Simulation summary

- AlInSe5 [Cc]: PET-MAD-S 1.6+D3(BJ) (machine-learned potential) formation energy -0.6 eV per atom
- Ca3Ni7Si2 [R-3m]: LAK (remark: doubtful: it includes the strain energy of another functional's geometry) formation energy -0.3 eV per atom
- Cs4IrS3O [P1]: r2SCAN (remark: not the ground state) formation energy -1.0 eV per atom
- ordered Sc0.25In0.5Al0.25N [R3m]: PBEsol formation energy -0.7 eV per atom
- ZrSnSSe3 [Pmn21], sheet, 1 monolayer: LDA (remark: doubtful: it includes the strain energy of another functional's geometry) formation energy -0.8 eV per atom
- CdZn2HgS3Se [P1]: PBEsol formation energy -0.6 eV per atom
- GeO [Imm2], sheet, 1 monolayer: rVV10 formation energy -1.2 eV per atom
- NaLiPb2S3 [Cm]: PBEsol formation energy -0.8 eV per atom
- ScBi2S4Cl [C2/m]: rMS-RPBEl (remark: doubtful: it includes the strain energy of another functional's geometry) formation energy -0.8 eV per atom
- Na3CoO2 [P42/mnm]: LDA (remark: doubtful: it includes the strain energy of another functional's geometry) formation energy -1.2 eV per atom
- YNpSb2 [P4/mmm]: PBEsol formation energy -0.6 eV per atom
- W2RuPt [I4/mmm]: HSE06 (remark: doubtful: it includes the strain energy of another functional's geometry) formation energy -0.2 eV per atom
- Nb4SnC2S [P-6m2]: r2SCAN formation energy -0.8 eV per atom
- Bi2S2Se [R-3m], sheet, 1 monolayer: r²SCAN+D3(BJ) formation energy -0.4 eV per atom
- HfPdSi [Pnma]: PBEsol formation energy -1.0 eV per atom
- ordered W0.2Mo0.8Se2 [Cm]: rVV10 formation energy -0.6 eV per atom
- La3Pd2Si2N3 [I4/mmm]: PBEsol formation energy -1.3 eV per atom
- Sc3PdAg2 [P4/mmm]: r²SCAN-L (remark: doubtful: it includes the strain energy of another functional's geometry) formation energy -0.4 eV per atom
- BaPb2Br3I3 [P-6]: HSE06 formation energy -1.3 eV per atom
- Y4Al5Zn [Amm2]: HSE06 (remark: doubtful: it includes the strain energy of another functional's geometry) formation energy -0.5 eV per atom
- WPd3Cu2 [P4/mmm]: MACE-MPA-0 (machine-learned potential) formation energy -0.1 eV per atom
- Sr4Sn4O11 [Pm]: r²SCAN+rVV10 formation energy -2.4 eV per atom
- SrLa2Cu6 [P6/mmm]: AM05 (remark: doubtful: it includes the strain energy of another functional's geometry) formation energy 0.0 eV per atom
- Mg5NiZn4 [P4/mmm]: PET-OMat-S (machine-learned potential) formation energy -0.1 eV per atom